Calculated properties

Calculations on lanthanum manganese nickel silicide (LaMnNiSi2) (I-4m2) with r2SCAN yield a C_abs/V of a small sphere in water (400–700 nm) of 15 μm²/μm³ and a C_abs/V of a small sphere in water (700–1350 nm) of 6.4 μm²/μm³.
Calculations on RhSn2 intermetallic (I4/mcm) with r2SCAN yield a main component V_zz of the EFG tensor at Rh of -2.86 ×10²¹ V/m², a Rh quadrupolar asymmetry parameter η_Q of 0.00, a main component V_zz of the EFG tensor at Sn of -9.08 ×10²¹ V/m² and a Sn quadrupolar asymmetry parameter η_Q of 0.82.